Calculations on monoclinic MgIn2GeN4 [Pc] with derived from our DFT code (r2SCAN) and from the RPA on formation and cohesion (on r2SCAN's orbitals) yield an excess of the RPA's formation energy over the functional's of 0.035 eV per atom.
Calculations on Ti2InN [P63/mmc] with derived from VASP (r2SCAN) and from the RPA on formation and cohesion (on r2SCAN's orbitals) yield an excess of the RPA's formation energy over the functional's of 0.125 eV per atom.
With derived from our DFT code (r2SCAN) and from the RPA on formation and cohesion (on r2SCAN's orbitals), we obtain for kesterite Ag2ZnGeS4 [I-4] an excess of the RPA's formation energy over the functional's of -0.004 eV per atom.
With derived from our DFT code (r2SCAN) and from the RPA on formation and cohesion (on r2SCAN's orbitals), we obtain for orthorhombic Ti2Zn2In [Cmmm] an excess of the RPA's formation energy over the functional's of 0.032 eV per atom.
With derived from VASP (r2SCAN) and from the RPA on formation and cohesion (on r2SCAN's orbitals), we obtain for monoclinic TaBeGa [C2/m] an excess of the RPA's formation energy over the functional's of 0.00 eV per atom.
Calculations on brownmillerite Sr2ScGaO5 with derived from our DFT code (r2SCAN) and from the RPA on formation and cohesion (on r2SCAN's orbitals) yield an excess of the RPA's formation energy over the functional's of -0.05 eV per atom.
With derived from VASP (r2SCAN) and from the RPA on formation and cohesion (on r2SCAN's orbitals), we obtain for Zr2TaTe6 [C2/m] an excess of the RPA's formation energy over the functional's of 0.052 eV per atom.
Calculations on tetragonal Sr5Si2Bi [I4/mcm] with derived from our DFT code (r2SCAN) and from the RPA on formation and cohesion (on r2SCAN's orbitals) yield an excess of the RPA's formation energy over the functional's of 0.055 eV per atom.